Computed values

| compound | space group | case | theory | remark | result | measured |
|---|---|---|---|---|---|---|
| layered perovskite KLaTiO4 | - | - | r²SCAN | - | incompressibility 103 GPa | - |
| hexagonal La2In | P-6m2 | (10-13) slab | r²SCAN | - | surface energy γ 0.86 J m-2 | - |
| cubic AgAl5Se8 | F-43m | - | HSE | - | theoretical bandgap energy 1.36 eV | - |
| GaGeO2 | R-3m | (0001) surface | r²SCAN | - | surface energy γ 0.52 J m-2 | - |
| SrRh4Ge6 | I-42m | (112) surface | r²SCAN | on the SrGe side of (112), O next to Sr, H to Rh and Sr | dissociation barrier of adsorbed H2O (r2SCAN) 0.56 eV; ETS for H2O dissociation in r2SCAN -0.384 eV | - |
| monoclinic MgTeO4 | P2/c | - | r²SCAN | - | theoretical bandgap energy 2.53 eV | - |
| hexagonal Ni2Si | - | - | r²SCAN | - | modulus of elasticity in shear 68 GPa; modulus of elasticity in tension 185 GPa | Ni2Si (Pnma): Young's modulus = 160.88 GPa |
| tetragonal TaCo2Al5 | I4/mmm | - | the RPA on formation and cohesion (on r²SCAN's orbitals) | from ferromagnetic hcp Co | ΔEf^RPA -0.42 eV/atom | - |
| Ba5SrO6 | C2/m | - | an optimally tuned hybrid (PBE-based) | - | optimally tuned short-range exact-exchange fraction 24.2 %; Wannier spread Ω of the orbital used for tuning 1.73 Å² | - |
| TiMnAs | P-62m | - | r²SCAN+rVV10 | the magnetic order is undecided | magnetisation μ0M 0.20 T; spin polarization ratio at the Fermi energy (absolute value) 7 %; energy of the lowest non-ferromagnetic order relative to the ferromagnetic state -41 meV per magnetic atom | - |
| rhombohedral CdAl4Sb4S | R3m | - | a search for surface states (r²SCAN) | may differ on a face or cut of like energy | theoretical extent of unoccupied surface states into the band gap 0.00 eV; theoretical intrusion of filled surface bands into the bulk gap 0.00 eV; theoretical total in-gap energy width of surface states 0.00 eV | - |
| rhombohedral Sr3(AsO4)2 | R-3m | - | DD-r²SCANH with spin-orbit coupling | - | difference between the lowest direct and fundamental band gaps (E_dir − Eg) in DD-r2SCANH 0.07 eV | - |
| orthorhombic SrZn2O3 | Pmn2_1 | - | r²SCAN | - | modulus of elasticity in shear 39 GPa; modulus of elasticity in tension 105 GPa | - |
| tetragonal Y5GaSe4 | I4/m | - | r²SCAN | - | incompressibility 75 GPa | - |
| rhombohedral ZnInGaO4 | R3m | (10-11) slab | r²SCAN | may be polar | surface energy γ 1.16 J m-2 | - |
| cubic Pt3Bi2S2 | I2_13 | - | r²SCAN | - | modulus of elasticity in shear 13 GPa; modulus of elasticity in tension 36 GPa | - |